formula, symmetry, case, method, remark, result
Hf₂Mn₃Fe, "R3̄m, No. 166", -, HSE12, -, spin polarisation in the vicinity of the Fermi level 9.49 %; max. atomic spin moment ms 3.607 Bohr magnetons
ordered CoNiGe₀.₅Si₁.₅, "Fmm2, No. 42", "(1 1 0)-oriented surface, 11.0 Å film", HISS, doubtful, spin polarisation in the vicinity of the Fermi level 22.25 %
LaY₂Ni₉, "C2/m, No. 12", "Co on the Ni site (site 3 of 3), 1 in 27", DFT-HSE06, -, spin polarisation in the vicinity of the Fermi level 16.44 %; max. atomic spin moment ms 1.915 Bohr magnetons
Fr2CuF6, Fm-3m, "neutral O interstitial, 36-atom cell", DFT-r2SCAN, doubtful, spin polarisation in the vicinity of the Fermi level 99.69 %; total spin moment per cell 2 Bohr magnetons; max. atomic spin moment ms 2.202 Bohr magnetons
Ti5WMn4, P4/mmm, "neutral Mn-on-W antisite, 40-atom cell", DFT-PBEsol, doubtful, spin polarisation in the vicinity of the Fermi level -17.66 %; max. atomic spin moment ms 1.906 Bohr magnetons
MoIr₂Co, "I4/mmm, No. 139", "(1 0 0)-oriented surface, 3.8 Å film", vdW-DF-cx, doubtful, spin polarisation in the vicinity of the Fermi level -4.95 %
Co₅Cu₂, "Immm, No. 71", "(1 0 0)-oriented surface, 6.2 Å film", BEEF-vdW, doubtful, spin polarisation in the vicinity of the Fermi level -73.71 %
Mn2Au3Al, P4mm, "(110) surface, 7.1 Å film", optB88-vdW, doubtful, spin polarisation in the vicinity of the Fermi level -22.33 %
SrMoF6, Fm-3m, -, DFT-r2SCAN, -, spin polarisation in the vicinity of the Fermi level 100 %; max. atomic spin moment ms 1.301 Bohr magnetons
Sc₂Co₆B, "Fm3̄m, No. 225", "neutral Co-site vacancy, 36-atom cell", BEEF-vdW, doubtful, spin polarisation in the vicinity of the Fermi level -47.65 %; total spin moment per cell 15.9 Bohr magnetons
PtNiCu2, I-4m2, "Co substituting for Cu (site 1 of 2), 25% Co", DFT-HSE06, -, spin polarisation in the vicinity of the Fermi level -33.87 %; total spin moment per cell 4.332 Bohr magnetons; max. atomic spin moment ms 2.340 Bohr magnetons
NaCrF₆, "Fm3̄m, No. 225", "(0 0 1)-oriented surface, 12.2 Å film", r2SCAN+rVV10, -, spin polarisation in the vicinity of the Fermi level 100 %; max. atomic spin moment ms 0.993 Bohr magnetons